Crystal & Case & Method & Remark & Common logarithm of the rate constant in s⁻¹ for the adsorbed reactant to cross the barrier at 800 °C & Common logarithm of the rate constant in s⁻¹ for the adsorbed reactant to cross the barrier at 1000 °C \\
\hline
clean Si(001)-2×1, strained by −3.0% in its plane & reaction Si2H6(g) → Si2H5* + H* (dissociative adsorption) at the two atoms of one dimer (bare Si and bare Si), 2.22 nm² cell & transition-state theory on rev-vdW-DF2//r2SCAN+rVV10 & r2SCAN+rVV10 missed its lab check on barriers & 10.2 & 10.4 \\